First-principles data

[r2SCAN+rVV10] SnS-type Janus monolayer Sn2STe having Sn–S atoms on the top face and Sn–Te atoms on the bottom face, saddle point of whole-cell coherent switching, frozen lattice (remark: not checked against measurements): shortest Sn–S bond length for 5-coordinate Sn = 2.54 angstrom, maximum Sn–S bond length for Sn with coordination number 5 = 3.56 angstrom, shortest Sn–Te bond length for 5-coordinate Sn = 2.88 angstrom, maximum Sn–Te bond length for Sn with coordination number 5 = 3.21 angstrom